[r2SCAN] amorphous In-Zn oxide (In:Zn = 2:1), O atom (bonded to 2 In and 1 Zn; 3.58 Å from the defect) at an O vacancy holding one H (charge +1; as H on metal; the missing O was bonded to 3 In; nearest metals In at 1.8 Å, In at 2.1 Å, In at 3.5 Å, In at 3.6 Å and In at 3.6 Å) (remark: such values missed their lab check; a learned potential made the glass; includes a lasting rearrangement of the glass): ¹⁷O QCC (C_Q) = 5.21 MHz, EFG asymmetry parameter η = 0.43
[r2SCAN] amorphous ternary oxide containing indium and gallium in a mole ratio of 3 to 1, O atom (bonded to 2 In and 1 Ga at 1.82 to 2.15 Å), defect-free, melt-quenched sample 1 (remark: such values missed their lab check; a learned potential made the glass; the sign means little, as η is near 1): ¹⁷O QCC (C_Q) = -4.32 MHz, EFG asymmetry parameter η = 0.98
[HSE06 on r2SCAN geometries] a-InGaZnO4, O atom (bonded to 2 Ga and 2 Zn; 3.41 Å from the defect) at an O vacancy (charge 0; the missing O was bonded to 2 Ga and 1 Zn; nearest metals Ga at 1.3 Å, Zn at 1.9 Å, Ga at 2.5 Å, Ga at 3.1 Å and Zn at 3.4 Å) (remark: such values missed their lab check; a learned potential made the glass): ¹⁷O QCC (C_Q) = 3.21 MHz
[r2SCAN with semicore states] amorphous In-Ga-Zn oxide (In:Ga:Zn = 1:2:1), O atom (bonded to 2 Ga and 1 Zn at 1.84 to 1.98 Å), defect-free, quenched sample 2 (remark: such values missed their lab check; a learned potential made the glass): ¹⁷O QCC (C_Q) = 5.21 MHz
[HSE06 on r2SCAN geometries] amorphous oxide with a metal composition of In:Ga:Zn = 4:2:3, O atom (of a hydroxyl; neighbours Zn at 1.96 Å (which has 3 O), In at 2.08 Å (6 O); H at 0.970 Å; 0.97 Å from the defect) at an O vacancy holding two H (charge +2; as one H on metal and a hydroxyl; the missing O was bonded to 3 In and 1 Zn; nearest metals In at 2.0 Å, Zn at 2.1 Å, In at 2.3 Å, In at 2.7 Å and Ga at 3.1 Å) (remark: such values missed their lab check; a learned potential made the glass): ¹⁷O QCC (C_Q) = -6.71 MHz, EFG asymmetry parameter η = 0.66
[HSE06 on r2SCAN geometries] amorphous ternary oxide containing indium and gallium in a mole ratio of 1 to 1, O atom (bonded to 2 In and 1 Ga; to 1 In and 2 Ga without the defect; 2.51 Å from the defect) at an O vacancy holding one H (charge +1; as H on metal; the missing O was bonded to 2 In and 2 Ga; nearest metals In at 2.2 Å, Ga at 2.4 Å, Ga at 2.4 Å, In at 2.8 Å and Ga at 3.4 Å) (remark: such values missed their lab check; a learned potential made the glass): ¹⁷O QCC (C_Q) = 4.57 MHz
[r2SCAN] amorphous oxide with a metal composition of In:Ga:Zn = 1:3:2, O atom (bonded to 2 Ga and 1 Zn; 2.57 Å from the defect) at an O vacancy holding one H (charge +1; as H on metal; the missing O was bonded to 3 Ga; nearest metals Ga at 1.7 Å, Ga at 1.9 Å, Ga at 2.0 Å, Zn at 3.5 Å and Zn at 3.5 Å) (remark: such values missed their lab check; a learned potential made the glass): ¹⁷O QCC (C_Q) = 4.91 MHz, EFG asymmetry parameter η = 0.52
[HSE06 on r2SCAN geometries] amorphous oxide with a metal composition of In:Ga:Zn = 5:1:6, O atom (neighbours Zn at 2.01 Å (which has 5 O), In at 2.12 Å (6 O), In at 2.17 Å (6 O), In at 2.23 Å (5 O); 2.52 Å from the defect) at an O vacancy holding two H (charge 0; as two H on metals; the missing O was bonded to 1 In, 1 Ga and 1 Zn; nearest metals Zn at 1.9 Å, Ga at 1.9 Å, In at 2.3 Å, Zn at 3.4 Å and Zn at 3.5 Å) (remark: such values missed their lab check; a learned potential made the glass): ¹⁷O QCC (C_Q) = -1.51 MHz, EFG asymmetry parameter η = 0.19
[HSE06 on r2SCAN geometries] amorphous ternary oxide containing indium and zinc in a mole ratio of 1 to 3, O atom (bonded to 1 In and 3 Zn; 3.20 Å from the defect) at an O vacancy holding two H (charge 0; as two H on metals; the missing O was bonded to 3 In and 1 Zn; nearest metals In at 2.1 Å, Zn at 2.1 Å, In at 2.2 Å, In at 2.6 Å and Zn at 2.9 Å) (remark: such values missed their lab check; a learned potential made the glass): ¹⁷O QCC (C_Q) = 2.23 MHz
[LAK on r2SCAN geometries] amorphous ternary oxide containing indium and gallium in a mole ratio of 1 to 5, O atom (of a hydroxyl; neighbours Ga at 1.88 Å (which has 5 O), Ga at 1.95 Å (6 O); H at 1.004 Å; 1.0 Å from the defect) at interstitial H (charge -1; as a hydroxyl; nearest metals Ga at 2.3 Å, Ga at 2.4 Å, In at 2.6 Å, Ga at 2.8 Å and Ga at 3.0 Å) (remark: such values missed their lab check; a learned potential made the glass; metals trap two of the electrons, and in HSE06 such forms are almost never as stable as charge +1): ¹⁷O QCC (C_Q) = 5.36 MHz, EFG asymmetry parameter η = 0.67
[LAK on r2SCAN geometries] amorphous In-Ga-Zn oxide (In:Ga:Zn = 3:1:2), O atom (bonded to 2 In and 1 Ga; 3.44 Å from the defect) at an O vacancy (charge +2; the missing O was bonded to 1 In and 3 Zn; nearest metals Zn at 2.2 Å, In at 2.3 Å, Zn at 2.5 Å, Zn at 2.5 Å and Zn at 3.4 Å) (remark: such values missed their lab check; a learned potential made the glass): ¹⁷O QCC (C_Q) = 5.38 MHz
[r2SCAN] amorphous In-Zn oxide (In:Zn = 1:2), O atom (bonded to 1 In and 2 Zn at 1.91 to 2.07 Å), defect-free, quenched sample 1 (remark: such values missed their lab check; a learned potential made the glass): ¹⁷O QCC (C_Q) = 3.74 MHz, EFG asymmetry parameter η = 0.44
[HSE06 on r2SCAN geometries] amorphous oxide with a metal composition of In:Ga:Zn = 3:1:1, O atom (bonded to 2 In and 1 Ga at 1.88 to 2.19 Å), defect-free, melt-quenched sample 3 (remark: such values missed their lab check; a learned potential made the glass; the sign means little, as η is near 1): ¹⁷O QCC (C_Q) = -3.26 MHz
[r2SCAN] amorphous oxide with a metal composition of In:Ga:Zn = 2:1:2, O atom (bonded to 1 In and 2 Zn at 1.82 to 2.09 Å), defect-free, melt-quenched sample 2 (remark: such values missed their lab check; a learned potential made the glass): ¹⁷O QCC (C_Q) = 5.24 MHz, EFG asymmetry parameter η = 0.36
[LAK on r2SCAN geometries] amorphous ternary oxide containing gallium and zinc in a mole ratio of 1 to 1, O atom (bonded to 3 Ga at 1.84 to 2.01 Å), defect-free, melt-quenched sample 2 (remark: such values missed their lab check; a learned potential made the glass): ¹⁷O QCC (C_Q) = 5.66 MHz
[r2SCAN] amorphous ternary oxide containing indium and zinc in a mole ratio of 1 to 1, O atom (bonded to 1 In and 3 Zn; to 2 In and 3 Zn without the defect; 2.41 Å from the defect) at an O vacancy (charge +2; the missing O was bonded to 2 In and 2 Zn; nearest metals Zn at 2.1 Å, In at 2.3 Å, In at 2.5 Å, Zn at 3.0 Å and Zn at 3.1 Å) (remark: such values missed their lab check; a learned potential made the glass; the sign means little, as η is near 1): ¹⁷O QCC (C_Q) = -1.28 MHz, EFG asymmetry parameter η = 0.90
[r2SCAN] amorphous oxide with a metal composition of In:Ga:Zn = 1:1:2, O atom (bonded to 1 In, 1 Ga and 1 Zn at 1.83 to 2.07 Å), defect-free, melt-quenched sample 3 (remark: such values missed their lab check; a learned potential made the glass): ¹⁷O QCC (C_Q) = 5.22 MHz, EFG asymmetry parameter η = 0.28
[r2SCAN] amorphous ternary oxide containing gallium and zinc in a mole ratio of 2 to 1, O atom (bonded to 3 Ga; 2.84 Å from the defect) at an O vacancy holding one H (charge -1; as H on metal; the missing O was bonded to 2 Ga and 1 Zn; nearest metals Ga at 1.3 Å, Ga at 2.0 Å, Zn at 2.1 Å, Ga at 3.1 Å and Ga at 3.3 Å) (remark: such values missed their lab check; a learned potential made the glass; metals trap two of the electrons, and in HSE06 such forms are almost never as stable as charge +1): ¹⁷O QCC (C_Q) = 6.09 MHz, EFG asymmetry parameter η = 0.40
[HSE06 on r2SCAN geometries] amorphous ternary oxide containing indium and gallium in a mole ratio of 1 to 2, O atom (bonded to 2 In and 2 Ga; to 2 In and 1 Ga without the defect; 3.47 Å from the defect) at interstitial H (charge -1; as a hydroxyl; nearest metals Ga at 2.3 Å, Ga at 2.6 Å, Ga at 2.7 Å, In at 2.8 Å and Ga at 3.1 Å) (remark: such values missed their lab check; a learned potential made the glass; metals trap two of the electrons, and in HSE06 such forms are almost never as stable as charge +1; includes a lasting rearrangement of the glass): ¹⁷O QCC (C_Q) = -2.64 MHz
[LAK on r2SCAN geometries] amorphous oxide with a metal composition of In:Ga:Zn = 4:1:1, O atom (bonded to 3 In; 2.56 Å from the defect) at interstitial H (charge -1; as a hydroxyl; nearest metals In at 2.4 Å, In at 2.5 Å, In at 2.8 Å, In at 2.9 Å and In at 2.9 Å) (remark: such values missed their lab check; a learned potential made the glass; it may ionize in a larger cell; metals trap two of the electrons, and in HSE06 such forms are almost never as stable as charge +1; includes a lasting rearrangement of the glass): ¹⁷O QCC (C_Q) = 4.23 MHz
[LAK on r2SCAN geometries] amorphous In-Ga-Zn oxide (In:Ga:Zn = 2:1:1), O atom (bonded to 2 Ga and 2 Zn; 2.82 Å from the defect) at interstitial H (charge +1; as a hydroxyl; nearest metals Zn at 2.2 Å, Ga at 2.4 Å, Zn at 2.4 Å, In at 2.6 Å and In at 2.8 Å) (remark: such values missed their lab check; a learned potential made the glass; the sign means little, as η is near 1): ¹⁷O QCC (C_Q) = 2.20 MHz
[HSE06 on r2SCAN geometries] amorphous ternary oxide containing indium and zinc in a mole ratio of 5 to 1, O atom (bonded to 3 In and 1 Zn; 3.67 Å from the defect) at an O vacancy (charge +2; the missing O was bonded to 4 In and 1 Zn; nearest metals Zn at 2.2 Å, In at 2.5 Å, In at 2.6 Å, In at 2.7 Å and In at 2.8 Å) (remark: such values missed their lab check; a learned potential made the glass): ¹⁷O QCC (C_Q) = -3.21 MHz
[r2SCAN] amorphous Ga2O3, O atom (bonded to 3 Ga; 3.61 Å from the defect) at interstitial H (charge -1; as a hydroxyl; nearest metals Ga at 2.4 Å, Ga at 2.5 Å, Ga at 2.5 Å, Ga at 2.6 Å and Ga at 2.9 Å) (remark: such values missed their lab check; a learned potential made the glass; metals trap two of the electrons, and in HSE06 such forms are almost never as stable as charge +1): ¹⁷O QCC (C_Q) = 5.15 MHz, EFG asymmetry parameter η = 0.30
[r2SCAN] amorphous In2O3, O atom (bonded to 3 In; 1.99 Å from the defect) at interstitial H (charge +1; as a hydroxyl; nearest metals In at 2.7 Å, In at 2.8 Å, In at 3.1 Å, In at 3.2 Å and In at 3.2 Å) (remark: such values missed their lab check; a learned potential made the glass; includes a lasting rearrangement of the glass): ¹⁷O QCC (C_Q) = 3.51 MHz, EFG asymmetry parameter η = 0.28